Computed values

r2SCAN+rVV10 predicts that Si:H glass (48 at.% H, 2.115 g/cm3) (remark: a learned potential made the glass) has a Young's modulus of 79.1 GPa, a mean coordination number of 4.00, a mean bond length of 2.305 Å, an energy of formation of 0.222 eV atom⁻¹ and a P of 7.9 GPa.

r²SCAN gives B–C–N glass (42 at.% B, 22 at.% C and 36 at.% N, 3.137 g/cm3) (remark: a learned potential made the glass) a static k value of 9.81.